First-principles data

Calculations on a thin film exposing the (111) face of cobalt disilicide (CoSi2) (thickness ~12 Å, Cu replacing the outermost Si atoms) with WC (remark: doubtful) yield a N(E) within ~0.2 eV of EF of 0.453 states/eV per atom.

Calculations on a free-standing 2D crystal of niobium(IV) selenide (NbSe2) (P6_3/mmc) (2 monolayers) with LDA yield a N(E) within ~0.2 eV of EF of 0.900 states/eV per atom.